| formula | space group | system | functional | remark | result |
|---|---|---|---|---|---|
| organosilica glass (SiCOH) with Si:CH3 = 3:1 (model composition Si30C10O55H30) | - | reaction Si-O + NH3 → Si-NH2 + H-O of one molecule with one Si-O bond, average of 3 typical bonds | PBE0-D3(BJ) on r2SCAN+rVV10 geometries | the same calculation in r2SCAN+rVV10 missed its lab check on reaction energies; the glass is a bond-switching model | reaction energy (from the free gas and the empty glass, negative if favourable) 1.07 eV |
| Ti(NH)I4(a) → Ti(NH)I3(a) + I(a) on TiN(100)-N/Ti | - | - | RPBE//rev-vdW-DF2 | the barrier may be too low, as DFT didn't follow the whole path | activation barrier from the adsorbed reactant 0.17 eV |
| Ru(0001), with a quarter layer of O in hcp hollows (2×2) | - | surface Ru atom (bonded to 9 Ru, and to Si of the adsorbate; 1.2 Å below the adsorbate-free surface's top heavy atom) beside intact adsorbed SiCl2, coverage 0.99 per nm² | PBEsol ΔSCF on r2SCAN+rVV10 geometries | its lab check passed, but had no case like this; a bond of the surface opens | core-level Ru 3d5/2 binding energy (from the Fermi level, calibrated to one measured line) 279.70 eV; core-level Ru 3d5/2 binding-energy shift (relative to the substrate's own line) -0.29 eV |
| hydrolysis of the Si–N bond in the silicon nitride cluster model Si(OH)3-NH2 by water in aqueous solution | - | microsolvated by 6 additional waters, in pure water, associative channel, not the lowest located | LC-ωPBE-D3(BJ)/SMD//B3LYP-D4 | this method missed its lab check; ωB97M-V's Si-N barriers are far below those from measured etch rates | Gibbs energy barrier at 25 °C (largest rise from the reactants or any minimum reached first) 45.3 kJ/mol |
| surface reaction SiICH2CHCH2* → SiCH2CHCH2* + I* on the Si-terminated PtSi(011) surface (axes b < a < c) | - | - | RPBE//rev-vdW-DF2 | not checked against measurements | reaction energy (each species adsorbed separately) -0.36 eV |
| gas-phase reaction P(SMe)3 → P(SMe)2 + SMe | - | - | a collision-limit estimate on PBE0-D3(BJ) | not checked against measurements | log10 of an upper bound on the high-pressure rate constant in s⁻¹ (200 °C) -8.7; log10 of an upper bound on the high-pressure rate constant in s⁻¹ (300 °C) -3.9; log10 of an upper bound on the high-pressure rate constant in s⁻¹ (400 °C) -0.5 |
| Ba-doped tetragonal (P42/nmc) ZrO2 with Ba on 3.12% of cation sites and compensating vacancies on 1.56% of O sites | - | film constrained in plane to the (001) net of the polar phase, biaxially strained by -3%, own lowest-energy orientation, alloy modeled by one Zr31BaO63 SQS | PBEsol | not checked against measurements | shortest edge of the pseudocubic cell 4.901 Å; middle edge of the pseudocubic cell 5.118 Å; longest edge of the pseudocubic cell 5.252 Å |
| w-AlN | - | beryllium replacing aluminum (Be_{Al}), best-case growth conditions for incorporation, μ_Be = -1.33 eV and μ_Al = -2.23 eV with the elemental standard states as zero | r2SCAN with HSE06 band edges | not checked against measurements | formation energy with Fermi level at valence band top (charge -1) 3.70 eV; formation energy with Fermi level in mid gap 0.90 eV |
| aqueous-phase reaction [PH(O)2F]⁻ + H2O → [PH(O)2(OH)]⁻ + HF | - | un-ionized molecules at 1 M in pure water, without explicit solvation | ωB97M-V/SMD//B3LYP-D4 | checked against only a few measurements; the continuum hydrates HF too weakly | Gibbs energy of reaction at 25 °C 30.7 kJ/mol; electronic energy of reaction 37.6 kJ/mol |
| the reaction Ir(acac)(CO)* → Ir(acac)* + CO* on Ir(111) | - | acac: acetylacetonate | RPBE//rev-vdW-DF2 | this method puts whole depositions too far uphill | reaction energy (each species adsorbed separately) 0.39 eV |
| gas-phase reaction AlMe2Cl + HF → AlMeFCl + CH4 | - | - | ωB97M(2)//PBE0-D3(BJ) | not checked against measurements; the reactants first form a complex; the barrier from the reactants' complex may be much higher | activation enthalpy at 298 K (one step, from separated reactants) -17.1 kJ/mol |
| the reaction CH3NH* → CH3* + NH* on Si-terminated TiSi(210) (axes b < c < a) | - | - | rev-vdW-DF2 | not checked against measurements | reaction energy (each species adsorbed separately) -0.69 eV |
| gas-phase dissociation AlMe2(NHtBu)⁺ → AlMe(NHtBu)⁺ + CH3 | - | - | ωB97M-V//ωB97X-D3(BJ) | not checked against measurements | dissociation energy at 0 K 1.42 eV |
| GaAs | F-43m | ordered alloy with Be on 1 of 8 Ga sites, neutral Ga7BeAs8 supercell, space group F-43m | RPBE | - | mean lattice constant a (of the host's cell) 5.727 Å |
| the reaction Ta(CH3)3* → Ta(CH3)2* + CH3* on Si-terminated TaSi2(10-12) | - | - | harmonic transition-state theory on rev-vdW-DF2 | this method missed its lab check on barriers; the surface itself rearranges | log10 of the forward rate constant in s⁻¹ (200 °C) 9.2; log10 of the forward rate constant in s⁻¹ (300 °C) 10.0; log10 of the forward rate constant in s⁻¹ (400 °C) 10.6 |
| pseudomorphic Pd film on Ta(100) | - | - | rev-vdW-DF2 | the same calculation in r2SCAN+rVV10 missed its lab check on wetting | energy per atom to add monolayer 1 from the unstrained bulk metal (negative if it wets) -1.39 eV; energy per atom to add monolayer 2 from the unstrained bulk metal -0.26 eV; energy per atom to add monolayer 3 from the unstrained bulk metal 0.18 eV; change in surface energy from the first monolayer, against the bulk metal -2.05 J/m²; binding energy per atom of the first monolayer against free atoms (positive if bound) 5.42 eV; energy per atom to bury the first monolayer under the substrate's top layer 1.66 eV |
| LaIrAs | I41md | r2SCAN structure | HSE06 | - | ballistic conductance per area (across the (001) plane) 0.247 ×10¹⁵ S/m²; ballistic conductance per area (across the (100) plane) 0.323 ×10¹⁵ S/m²; ballistic conductance per area (across the (110) plane) 0.389 ×10¹⁵ S/m²; ballistic conductance per area (across the (101) plane) 0.333 ×10¹⁵ S/m²; ballistic conductance per area (across the (111) plane) 0.390 ×10¹⁵ S/m² |
| InF3(01-12) | - | ligand transfer F* + Hacac → acac* + HF, which hands acac to a top In atom (originally bonded to 6 F), 1.17 nm² cell | RPBE//r2SCAN+rVV10 | r2SCAN+rVV10 missed its lab check on barriers; the barrier may be largely the molecule's release from another site; the product has a lower form | overall barrier (largest rise from any state to a later one, desorption included) 1.20 eV |
| amorphous SiO2 with 4.1 OH per nm² | - | reaction O-H* + Ru(EtCp)2 → O-Ru(EtCp)* + EtCpH (Ru(EtCp)2 = bis(ethylcyclopentadienyl)ruthenium) at a full inhibitor layer of bis(dimethylamino)dimethylsilane (bound by SiMe2(NMe2)2 + H* → SiC4H12N* + C2H7N; 2.1 per nm²), 1.45 nm² cell, gas at 10 Pa | transition-state theory on ωB97M-V//r2SCAN+rVV10 | not checked against measurements; one patch of a glass that a learned potential made; the slab has a lower form; with estimated vibrations | log10 of the net rate per site in s⁻¹, ignoring competing reactions (150 °C) -31.6; log10 of the net rate per site in s⁻¹, ignoring competing reactions (250 °C) -26.2; log10 of the net rate per site in s⁻¹, ignoring competing reactions (350 °C) -22.5 |
| gaseous TaCl2(NMe2)⁻ | - | doublet, anion of: dichloro(dimethylamido)tantalum | ωB97X-D3(BJ) | a ground state's spin is unsure | zero-point energy 2.261 eV |
| gas-phase reaction AlH2Cl → AlH + HCl | - | - | transition-state theory on ωB97M(2)//PBE0-D3(BJ) | not checked against measurements | log10 of the high-pressure rate constant in s⁻¹ (200 °C) -20.3; log10 of the high-pressure rate constant in s⁻¹ (300 °C) -14.3; log10 of the high-pressure rate constant in s⁻¹ (400 °C) -10.1 |
| amorphous HfO2 with 6.7 OH/nm² | - | reaction O-H* + Ru(EtCp)2 → O-Ru(EtCp)* + EtCpH (Ru(EtCp)2 = bis(ethylcyclopentadienyl)ruthenium) at a full inhibitor layer of 3-hexyne (bound by hexyne + H* → C6H11*; 2.5 per nm²), less one molecule per cell,, in-plane cell area 1.19 nm² | r2SCAN+rVV10 | not checked against measurements; from a constrained structure, not a true saddle; one patch of a glass that a learned potential made | transition-state energy (relative to the separated reactants) 1.37 eV; shift of the transition-state energy by the inhibitor (inhibited less uninhibited surface, each at its best site) 0.69 eV |
| gas-phase reaction RhCp(CO)(SMe2) → RhCp(SMe2) + CO | - | - | a collision-limit estimate on CCSD(T)//PBE0-D3(BJ) | not checked against measurements; a ground state's spin is unsure | log10 of an upper bound on the high-pressure rate constant in s⁻¹ (200 °C) -6.9; log10 of an upper bound on the high-pressure rate constant in s⁻¹ (300 °C) -2.3; log10 of an upper bound on the high-pressure rate constant in s⁻¹ (400 °C) 0.9 |
| amorphous In-Ga-Zn-O (In:Ga:Zn = 2:1:1) | - | O atom (bonded to 1 In, 1 Ga and 1 Zn; 3.74 Å from the defect) at interstitial H (charge +1; as a hydroxyl; nearest metals In at 2.6 Å, In at 2.7 Å, In at 2.7 Å, Zn at 2.8 Å and Ga at 3.2 Å) | LAK on r2SCAN geometries | such values missed their lab check; a learned potential made the glass | quadrupole coupling C_Q of ¹⁷O 4.64 MHz |
| Ba-substituted perovskite SrTiO3 (1 Ba on Sr sites per 4 formula units) | - | (111) film clamped to the lattice of SrRuO3, space group Pm, pseudocubic axes a ≤ b ≤ c, single domain at 0 K and fixed strain | LDA | the same calculation in r2SCAN+rVV10 missed its lab check; a very soft mode makes the permittivity uncertain normal to the film; functionals disagree over twofold along one direction; functionals disagree on how polar it is; for one orientation of the dopants; the cell is polar, so this may be a frozen ferroelectric's response; its symmetry isn't settled; omits the quantum motion that keeps real SrTiO3 non-polar | lowest principal static permittivity 378; middle principal static permittivity 550; highest principal static permittivity 1900 |
| HfSiO4 | I4_1/amd | zinc replacing hafnium (Zn_{Hf}), chemical potentials referenced to the elemental phases | HSE06 | a hybrid suits this metal reservoir poorly; not checked against measurements | formation energy with Fermi level in mid gap 7.57 eV; most stable charge with Fermi level in mid gap -2 e; formation energy with Fermi level at valence band top (charge 0) 12.31 eV; formation energy with Fermi level at valence band top (charge -2) 14.78 eV |
| amorphous indium zinc oxide with an atomic In:Zn ratio of 1:3 | - | Zn atom (bonded to 4 O; 3.00 Å from the defect) at interstitial H (charge -1; as H on metal; nearest metals Zn at 1.6 Å, Zn at 1.9 Å, In at 2.7 Å, Zn at 2.9 Å and Zn at 2.9 Å) | r2SCAN | not checked against measurements; a learned potential made the glass; usually not the lowest form at this charge; includes a lasting rearrangement of the glass; without the cell's charged background, about 0.2 eV higher per unit of positive charge; with the core hole its sign may differ | initial-state Zn 1s binding-energy shift (relative to its element's mean in the defect-free film) -0.39 eV; initial-state Zn 1s binding-energy shift (relative to the same atom without the defect) -0.18 eV |
| monoclinic (P21/c) Hf0.5Zr0.5O2 with Gd on 6.25% of the cation sites and compensating vacancies on 1.56% of the O sites | - | stress-free, one quasi-random Hf15Zr15Gd2O63 cell | r2SCAN+rVV10 | - | monoclinic angle 99.2 degrees; volume per cation site 35.24 Å³ |
| single gas-phase pair of neutral Pd and Xe atoms | - | lowest state found, E_int/V_nn, with V_nn the nuclear repulsion energy | scalar-relativistic r2SCAN | not checked against measurements | screening function (0.35 Å apart) 0.0898; screening function (0.4 Å apart) 0.0713; screening function (0.45 Å apart) 0.0581; screening function (0.5 Å apart) 0.0480; screening function (0.6 Å apart) 0.0327; screening function (0.7 Å apart) 0.0221 |
| amorphous In-Ga-Zn-O (In:Ga:Zn = 3:1:2) | - | O atom (neighbours Ga at 1.86 Å (which has 5 O), Zn at 1.94 Å (4 O), Ga at 2.00 Å (5 O), Zn at 2.08 Å (4 O)), pristine structure from quench run 2, 1 eV line broadening, absolute energy scale set by the measured peak of ZnO | LAK with a full core hole on r2SCAN geometries | not checked against measurements; a learned potential made the glass | peak cross-section of the O K-edge absorption (1st of 3 peaks) 1.21 Mb; peak cross-section of the O K-edge absorption (2nd of 3 peaks) 0.72 Mb; peak cross-section of the O K-edge absorption (3rd of 3 peaks) 0.49 Mb |
| aqueous half-reaction [Cu(C2H3O2)(H2O)5]⁺ + e⁻ ⇌ [Cu(C2H3O2)(H2O)] + 4 H2O | - | ligand, in any protonation state: acetate | LC-ωPBE-D3(BJ)/SMD//B3LYP-D4 with no outer waters and a literature proton hydration energy | the same calculation in ωB97M-V/SMD missed its lab check; the method's mean absolute error on like measurements is 0.44 V | standard reduction potential vs SHE 0.70 V |
| zinc blende GeSi | - | hydrogen replacing germanium (H_{Ge}), best-case growth conditions for incorporation, μ_H = -0.71 eV and μ_Ge = 0 eV with the elemental standard states as zero | r2SCAN with HSE06 band edges | not checked against measurements | formation energy with Fermi level at valence band top (charge +1) 3.93 eV; formation energy with Fermi level at valence band top (charge 0) 4.04 eV; formation energy with Fermi level at valence band top (charge -1) 4.50 eV; formation energy with Fermi level at valence band top (charge -2) 5.41 eV; formation energy with Fermi level at valence band top (charge -3) 6.73 eV; formation energy with Fermi level in mid gap 3.96 eV |